Calculations on Sc2 Se2 Te1 (Fddd, No. 70) with HSE yield a net magnetic moment μ of 0.0 μB per atom.
Calculations on Eu1 Sn2 Zn2 (P4/nmm, No. 129) with r2SCAN+rVV10 yield a formation energy per atom of -0.4 eV atom⁻¹.
With r²SCAN, we obtain for Ga2 Lu1 (Cmmm, No. 65) a net magnetic moment μ of 0.0 μB per atom.
Calculations on wurtzite-stannite Cu2MgSiS4 with a fit to the RPA's screening (on r2SCAN's bands) yield an inverse screening length of 1.28 Å⁻¹.
Calculations on LiCu2Sn (P63/mmc) with r²SCAN yield a density of 7.00 g/cm3, an E_hull (compound itself excluded from the hull) of 15 meV atom⁻¹, a cohesive energy (E_coh) of 3.34 eV atom⁻¹ and a density of states at the Fermi level of 0.21 per eV per atom.
With r²SCAN, we obtain for V2GaN MAX phase a maximum local magnetic moment of 0.82 Bohr magnetons, a saturation magnetic polarisation Js of 0.00 T, a magnitude of the spin polarization at the Fermi level of 0.00 % and a min(E_non-FM) − EFM of -12 meV per magnetic atom.
With r²SCAN, we obtain for the Al5 Rh1 Sc1 (113) surface (P4/mmm, No. 123) a surface energy σ of 1.6 J m-2.
With vdW-DF-cx, we obtain for trigonal FeGa2S4 an interlayer sliding barrier of 1.34 meV/Å² and an interlayer sliding barrier (at the harder gap if there are two) of 1.34 meV/Å².
With r2SCAN+U, we obtain for Co7 Nb8 O48 Sr16 Zn1 (Fm-3m, No. 225) a formation energy per atom of -2.8 eV atom⁻¹.
With r²SCAN, we obtain for Gd2CoAl4Ge2 (I4/mmm) an rms Fermi velocity of 4.88 10⁵ m/s, a Drude plasma frequency for E ∥ a of 3.12 eV, an ωp,b of 3.12 eV and an ωp,c of 1.37 eV.
With r²SCAN, we obtain for V_W^0 in scheelite SrWO4 (W-rich regime) a defect formation enthalpy ΔHf of 13.5 eV.
Calculations on CdC2O2N2H6I2 (P-1, No. 2) with G0W0 with spin-orbit coupling yield a theoretical band-gap energy of 5.0 eV.
With r²SCAN, we obtain for Cu6 Hf1 Si2 (P4/mmm, No. 123) a density of 8.80 g/cm3, an E_hull (compound itself excluded from the hull) of 48 meV atom⁻¹, a cohesive energy (E_coh) of 4.55 eV atom⁻¹ and a density of states at the Fermi level of 0.33 per eV per atom.
Calculations on ordered La3In0.875Al0.125O6 (Cm, No. 8) with r2SCANh yield a theoretical band-gap energy of 4.2 eV.
With r²SCAN, we obtain for ordered Ga0.875Al0.125As (F-43m, No. 216) a net magnetic moment μ of 0.0 μB per atom.
With r²SCAN, we obtain for Dy3 H1 Pb3 Pd3 (P-62c, No. 190) (ISPIN = 1) a formation energy per atom of -0.8 eV atom⁻¹.
Calculations on Hf3 P2 Ru3 Si1 (P-62m, No. 189) with r²SCAN yield a volume per atom of 15 Å3/atom.
With r²SCAN, we obtain for the Cu3 Si1 Y2 (110) surface (Pmm2, No. 25) a surface energy σ of 1.3 J m-2.
Calculations on F48 S7 Sb1 (Im-3m, No. 229) with HSE yield a theoretical band-gap energy of 0.0 eV.
Calculations on Ag1 As2 In3 Te2 (P-4m2, No. 115) with HSE yield a theoretical band-gap energy of 0.4 eV.
With r²SCAN, we obtain for Ti8C2N3 (C2/m) a bulk modulus B0 of 192 GPa.
Calculations on the (111) surface of ZrPd3 (Pm-3m) (sites: 2) with the study of adsorption in the RPA (on RPBE's orbitals and structures) yield a RPA energy of atop CO relative to its most stable non-atop site of -0.04 eV.
Calculations on Mo1 Na3 O4 (P-1, No. 2) with r2SCAN+U yield a volume per atom of 12 Å3/atom.
With r²SCAN, we obtain for B1 Gd1 Ni3 Zn1 (P6/mmm, No. 191) a bulk modulus B0 of 150 GPa.
With r2SCAN+rVV10, we obtain for Au1 Bi1 Pd2 (P4/mmm, No. 123) a volume per atom of 18 Å3/atom.
Calculations on tetragonal PbWO4 with r²SCAN yield an ε_STH − ε_VBM of 1.01 eV, an energy gain upon hole self-trapping of 0.27 eV and an energy level above the VBM of a hole self-trapped on O of 0.00 eV.
With r²SCAN, we obtain for the Co1 Ga2 Gd1 (100) surface (Cmmm, No. 65) a work function of 4.1 eV.
With HSE, we obtain for Hf1 O6 V2 (C2/m, No. 12) a theoretical direct gap Eg^dir of 3.01 eV, a density of 5.09 g/cm3 and an E_hull (compound itself excluded from the hull) of 19 meV atom⁻¹.
With r²SCAN, we obtain for Ge1 Mn1 Nb1 (P-62m, No. 189) a formation energy per atom of -0.4 eV atom⁻¹.
With r²SCAN, we obtain for the xenotime-type ScAsO4 (100) surface a surface energy σ of 0.7 J m-2.
Calculations on Ba2PO3N (Pnma) with r²SCAN yield a volume per atom of 16 Å3/atom.
Calculations on Co1 Dy1 Mg1 (Cmcm, No. 63) with r²SCAN (remark: 4f moments left out) yield a maximum local magnetic moment of 1.47 Bohr magnetons, a saturation magnetic polarisation Js of 0.00 T, a magnitude of the spin polarization at the Fermi level of 0.00 % and a min(E_non-FM) − EFM of -36 meV per magnetic atom.